DD-PBE0 on HSE06 geometries run on m-hafnia, Nb-Sr pair (Nb_Hf–Sr_Hf), charge -2, spin 1/2, about C1 symmetry, nucleus: O with 1 Hf at 1.98 Å, 1 Nb at 1.99 Å and 1 Sr at 2.43 Å, 1.99 Å from the atom with the most spin (remark: the sign means little, as η is near 1) finished: eQV_zz/h at the ¹⁷O nucleus = 2.04 MHz
r2SCAN on HSE06 geometries run on alpha-aluminum oxide, Ca-Cl pair (Ca_Al–Cl_O), charge +2, spin 1, about C1 symmetry, nucleus: O with 4 Al at 1.88 to 2.11 Å and 1 O at 2.13 Å, 7.16 Å from the atom with the most spin finished: eQV_zz/h at the ¹⁷O nucleus = -7.32 MHz, site spin magnetisation (Voronoi-cell integration) = 0.431 electrons
r2SCAN on HSE06 geometries run on α-quartz silicon dioxide, Zr-Li pair (Zr_Si–Li_i), charge 0, spin 1/2, about C2 symmetry, nucleus: O with 2 Si at 1.61 Å, 3.39 Å from the atom with the most spin, mean of 2 alike finished: eQV_zz/h at the ¹⁷O nucleus = -5.27 MHz, site spin magnetisation (Voronoi-cell integration) = 0.031 electrons
r2SCAN on HSE06 geometries run on beta-gallium(III) oxide, N-Sn pair (N_O–Sn_Ga), charge +1, spin 1/2, on the Ga site with 6 O at a mean 2.00 Å and the O site with 3 Ga at a mean 1.87 Å, about Cs symmetry, nucleus: O with 3 Ga at 1.85 to 1.98 Å, 2.66 Å from the atom with the most spin finished: eQV_zz/h at the ¹⁷O nucleus = 4.91 MHz, site spin magnetisation (Voronoi-cell integration) = 0.070 electrons